At the PW91 level, CaF2-type nickel disilicide (+1% equibiaxial strain in (111)) shows a density of states within about 0.2 eV of the Fermi level of 0.307 states/eV per atom and a mean Fermi velocity of 6.805 10⁵ m/s.
At the PW91 level, WTa2 [P-3m1] shows a density of states within about 0.2 eV of the Fermi level of 0.914 states/eV per atom.
According to DFT-r2SCAN, Mn₃CdZn₂ [Cmmm] has a density of states within about 0.2 eV of the Fermi level of 0.430 states/eV per atom, a spin polarisation near the Fermi level of -28.62 % and a largest spin moment on one atom of 3.933 μB.
At the PBE+D3(BJ) level, GaAs [P63/mmc] shows a density of states within about 0.2 eV of the Fermi level of 0.417 states/eV per atom, a mean Fermi velocity of 8.799 10⁵ m/s and an energy relative to the zinc blende structure of 268.4 meV/atom.
As measured, SrCoO3 (cubic perovskite, Pm-3m) has an ordered moment of 2.5 μB (single crystal, for Co, high-pressure synthesis). According to revPBE, cubic strontium cobaltite (+1% equibiaxial strain in (001)) has a density of states within about 0.2 eV of the Fermi level of 0.672 states/eV per atom, a spin polarisation near the Fermi level of -74.59 % and a largest spin moment on one atom of 1.889 μB.
At the WC level, Ni₃Pt [Pm3̄m] (constrained to the Ni₃Fe lattice) shows a density of states within about 0.2 eV of the Fermi level of 1.624 states/eV per atom, a spin polarisation near the Fermi level of -54.41 % and a largest spin moment on one atom of 0.587 μB.
At the DFT-r2SCAN level, breithauptite (nickel antimonide) shows a density of states within about 0.2 eV of the Fermi level of 0.452 states/eV per atom and a mean Fermi velocity of 6.592 10⁵ m/s.
According to DFT-r2SCAN, CoPtNi6 [Pmm2] has a density of states within about 0.2 eV of the Fermi level of 1.284 states/eV per atom, a spin polarisation near the Fermi level of -78.05 % and a largest spin moment on one atom of 2.113 μB.
At the PBE+SOC level, PbNbCSn [P3m1] shows a density of states within about 0.2 eV of the Fermi level of 0.621 states/eV per atom and a mean Fermi velocity of 4.221 10⁵ m/s.
According to SCAN, TaMoS2Se2 [P3m1] (at 6 GPa) has a density of states within about 0.2 eV of the Fermi level of 0.433 states/eV per atom.
According to DFT-PBE, ordered Ta₀.₅Nb₀.₅Ir [P4/mmm] (+1.6% (001) biaxial strain, out-of-plane dimension fixed) has a density of states within about 0.2 eV of the Fermi level of 0.808 states/eV per atom.
According to DFT-PBE, Pt2Ni3Cu5 [C2/m] (+1.5% uniaxial strain along [100]) (remark: doubtful) has a density of states within about 0.2 eV of the Fermi level of 0.661 states/eV per atom.
At the PBE+D3(BJ) level, ordered SnS₁.₅Se₀.₅ [P3m1] (constrained to the W₂S₃Se lattice) shows a density of states within about 0.2 eV of the Fermi level of 0.471 states/eV per atom.
At the DFT-PBEsol level, Mo₃MnN₄ [P2/m] shows a density of states within about 0.2 eV of the Fermi level of 0.576 states/eV per atom, a spin polarisation near the Fermi level of 0.83 % and a largest spin moment on one atom of 1.420 μB.
According to DFT-PBE, Zr₅VC₄ [P3̄m1] (constrained to the Ti₅VC₄ lattice) has a density of states within about 0.2 eV of the Fermi level of 0.281 states/eV per atom.
At the DFT (LDA) level, MoReC2Se2 [P2/m] (on the lattice of MoCrC2Se2) shows a density of states within about 0.2 eV of the Fermi level of 0.328 states/eV per atom.
When Fe3Sn (P63/mmc) is measured, the ordered moment is 2.27 μB (D0_19, for Fe, 77 K). At the DFT-PBEsol level, hexagonal Fe₃Sn shows a density of states within about 0.2 eV of the Fermi level of 0.653 states/eV per atom, a spin polarisation near the Fermi level of -2.25 % and a largest spin moment on one atom of 2.299 μB.
At the DFT-r2SCAN level, MnP-type PdSn (+2% (100) biaxial strain, out-of-plane dimension fixed) shows a density of states within about 0.2 eV of the Fermi level of 0.253 states/eV per atom and a mean in-plane stress, positive in tension of 3.899 GPa.
According to DFT-PBE, Li2PtSb [F-43m] has a density of states within about 0.2 eV of the Fermi level of 0.314 states/eV per atom, a mean Fermi velocity of 8.095 10⁵ m/s, a shear modulus (Hill average) of 29.07 GPa, a Young's modulus (Hill average) of 77.71 GPa, an elastic constant C11 of 92.74 GPa and an elastic constant C12 of 72.62 GPa.
According to BLYP, VNbCO [R3m] has a density of states within about 0.2 eV of the Fermi level of 0.460 states/eV per atom and a mean Fermi velocity of 4.296 10⁵ m/s.
At the optB88-vdW level, TiIr2PtSi4 [Pm] (-3% uniaxial strain along [010]) shows a density of states within about 0.2 eV of the Fermi level of 0.473 states/eV per atom.
According to RPBE, RuRhCo₂ [Cmmm] (-0.8% equibiaxial strain in (001)) has a density of states within about 0.2 eV of the Fermi level of 1.313 states/eV per atom, a mean Fermi velocity of 3.648 10⁵ m/s, a spin polarisation near the Fermi level of -2.21 % and a largest spin moment on one atom of 0.921 μB.
According to SCAN, Fe₂Mn₃Ni₃ [P4̄m2] (constrained to the Fe₂Pt₃Ni₃ lattice) has a density of states within about 0.2 eV of the Fermi level of 0.721 states/eV per atom, a spin polarisation near the Fermi level of -51.34 % and a largest spin moment on one atom of 3.731 μB.
At the DFT-PBEsol level, MnFeAlAs [P2₁] (-1% uniaxial strain parallel to [100]) shows a density of states within about 0.2 eV of the Fermi level of 0.599 states/eV per atom, a spin polarisation near the Fermi level of -58.43 %, a largest spin moment on one atom of 1.926 μB, an energy relative to the unstrained cell of 0.925 meV/atom and a uniaxial stress, positive in tension of -2.394 GPa.
According to DFT-PBE, Sr₂TiRuO₆ [I4/m] (+2.4% equibiaxial strain in (001)) has a density of states within about 0.2 eV of the Fermi level of 0.240 states/eV per atom, a spin polarisation near the Fermi level of -85.46 %, a largest spin moment on one atom of 1.057 μB, an energy relative to the unstrained cell of 12.76 meV/atom and a mean in-plane stress, positive in tension of 6.887 GPa.
At the DFT-r2SCAN level, ordered Mg₀.₅Cd₀.₅SnS₂ [Cmmm] (at a pressure of 2 GPa) shows a density of states within about 0.2 eV of the Fermi level of 0.126 states/eV per atom.
According to DFT (LDA), Ru₂B₃ [P6₃/mmc] (+2% equibiaxial strain in (101̄0)) has a density of states within about 0.2 eV of the Fermi level of 0.221 states/eV per atom, an energy relative to the unstrained cell of 15.09 meV/atom and a mean in-plane stress, positive in tension of 13.06 GPa.
At the DFT-PBEsol level, rutile NbO2 [P42/mnm] shows a density of states within about 0.2 eV of the Fermi level of 0.495 states/eV per atom.
According to DFT-PBE, bismuth antimonide [Fm3̄m] (remark: doubtful) has a density of states within about 0.2 eV of the Fermi level of 0.187 states/eV per atom and a mean Fermi velocity of 7.002 10⁵ m/s.
According to PBE+D3(BJ), PtMoSe₃Te [P3m1] has a density of states within about 0.2 eV of the Fermi level of 0.435 states/eV per atom.
At the r²SCAN+D3(BJ) level, selenium [Pm3̄m] shows a density of states within about 0.2 eV of the Fermi level of 0.467 states/eV per atom, a mean Fermi velocity of 16.78 10⁵ m/s and an energy relative to the P3221 structure of 211.8 meV/atom.
At the DFT-PBE level, Fe₅Co₂PdNi₂ [P4/mmm] (-1.5% uniaxial strain parallel to [001]) shows a density of states within about 0.2 eV of the Fermi level of 1.103 states/eV per atom, a spin polarisation near the Fermi level of -74.57 %, a largest spin moment on one atom of 2.873 μB and a uniaxial stress, positive in tension of -2.246 GPa.